GaN(0001), with OH on three in four of the top Ga atoms and H2O on the rest, band of the rock of OH2 bonded to Ga (3 modes per cell), 1.0 nm² cell by DFT (PBEsol) (remark: the slab has an unscreened polarization field) -> intensity-weighted mean harmonic frequency 1212 cm⁻¹
hydroxylated α-Al2O3(0001), with 15.3 bridging OH per nm², band of the Al-O stretch of OH bonded to two Al (mixed with the motion of the slab's own bonds; 3 modes per cell) at the reacting site after the step O-H* + HfI4 → O-HfI3* + HI, 1.4 nm² cell by rev-vdW-DF2 (remark: such values missed their lab check in r2SCAN+rVV10; the product may have lower forms; less sure, as it couples to atoms that were held) -> intensity-weighted mean harmonic frequency 670 cm⁻¹